First-principles data

Cs₂Ca₂PAs [P2₁/m, monoclinic] was studied in MACE-MPA-0 (machine-learned potential), where its total energy with respect to the P4mm-ordered phase equals 0.103 meV per atom.